Compound & Space group & System & Functional & Smallest-magnitude principal component of the carbon-13 HFC tensor [MHz] & Intermediate-magnitude principal value of the ¹³C hyperfine tensor [MHz] & A(¹³C) principal value (largest in magnitude) [MHz] & Core-polarization correction to the ¹³C Fermi-contact hyperfine coupling [MHz] \\
\hline
cubic diamond (C) & - & substitutional Cl (Cl$_{C}$), charge -1, spin 1, about C2v symmetry, nucleus: C with 4 C at 1.53 to 1.55 Å, 2.33 Å from the atom with the most spin, mean of 4 alike & HSE & 17.2 & 17.3 & 21.6 & -0.91 \\
4H-SiC & P6$_{3}$mc & pair made of a vacancy on the Si sublattice and a H interstitial defect (V$_{Si}$–H$_{i}$), 4H polytype, charge -1, spin 1, on the hexagonal site of Si, about C3v symmetry, nucleus: C with 4 Si at 1.88 to 1.90 Å, 2.97 Å from the atom with the most spin, mean of 6 alike & HSE & 4.12 & 4.25 & 10.4 & -2.10 \\
alpha-quartz SiO$_{2}$ & - & pair made of substitutional C on the Si site and interstitial O (C$_{Si}$–O$_{i}$), charge +1, spin 1/2, about C1 symmetry, nucleus: C with 3 O at 1.27 to 1.28 Å, part of the defect, 3.01 Å from the atom with the most spin & HSE & -0.68 & -0.74 & 1.27 & 0.08 \\